First-principles data

When Pd2NiTe6 (P-31m) is calculated with r2SCAN meta-GGA, the ΔE<sub>f</sub> is -0.30 eV/atom.

When NiZrSi (#139) is calculated with BEEF-vdW (remark: doubtful: it includes the strain energy of another functional's geometry), the ΔE<sub>f</sub> is -0.82 eV/atom.

When chalcopyrite MgGeSb<sub>2</sub> is calculated with PET-OMat-S+D3(BJ) (machine-learned potential), the ΔE<sub>f</sub> is 0.01 eV/atom.

When AuPd<sub>3</sub>P<sub>8</sub> (#148) is calculated with rev-vdW-DF2, the ΔE<sub>f</sub> is -0.31 eV/atom.

When CdTlSbBr<sub>6</sub> (#149) is calculated with DFT (PBEsol), the ΔE<sub>f</sub> is -0.87 eV/atom.

When Au<sub>7</sub>Cu<sub>2</sub> (#162) is calculated with rMS-RPBEl, the ΔE<sub>f</sub> is -0.02 eV/atom.

We ran r2SCAN meta-GGA on TaLaN<sub>2</sub>O (#26) and found that its ΔE<sub>f</sub> is -2.24 eV/atom.

We ran DFT (PBEsol) on CaSr<sub>2</sub>Ba<sub>3</sub>O<sub>6</sub> (#5) and found that its ΔE<sub>f</sub> is -2.73 eV/atom.